First-principles data

compound	system	functional	remark	molecular adsorption energy, E(surface + molecule) − E(surface) − E(molecule) [eV]
β-Si<sub>3</sub>N<sub>4</sub>(0001) with surface group densities of 6.0 nm⁻² (OH) and 6.0 nm⁻² (NH)	dicarbonyl(methylcyclopentadienyl)(nitrosyl)molybdenum adsorbed, 1.50 nm² cell	rev-vdW-DF2//r2SCAN+rVV10	not checked against measurements; the slab has a lower form	-0.65
methylated amorphous SiO2 (a model of SiOCH), with 2.8 Si-CH3 and 1.4 OH per nm²	tetrakis(ethylmethylamido)hafnium adsorbed, 1.45 nm² cell	r2SCAN+rVV10	not checked against measurements; one patch of a glass that a learned potential made; the slab may have a lower form	-1.09
bare W(110)	tetrakis(dimethylamido)hafnium adsorbed on a full inhibitor layer of (diethylamino)trimethylsilane (bound by SiMe3(NEt2) → SiC7H18N* + ½ H2; 2.0 per nm²), 1.48 nm² cell	rev-vdW-DF2//r2SCAN+rVV10	not checked against measurements; its electronic state is in doubt	-0.71
pristine Ru(0001)	(cyclopentadienyl)tris(dimethylamido)hafnium adsorbed, 1.01 nm² cell	rev-vdW-DF2//r2SCAN+rVV10	this method missed its lab check on desorption; crowded by its periodic images	-2.71